* a-InGaZnO4 at a low density of 5.53 g/cm³, Ga atom (bonded to 5 O at 1.88 to 2.29 Å), sample 4, generated by quenching, no defect introduced: r²SCAN (remark: such values missed their lab check; a learned potential made the glass) ⁷¹Ga QCC (C_Q) 6.6 MHz, quadrupole asymmetry parameter η 0.55
* amorphous-phase Ga2O3, Ga atom (bonded to 5 O at 1.89 to 1.95 Å), sample 1, generated by quenching, no defect introduced: r²SCAN (remark: such values missed their lab check; a learned potential made the glass) ⁷¹Ga QCC (C_Q) 12.4 MHz, quadrupole asymmetry parameter η 0.80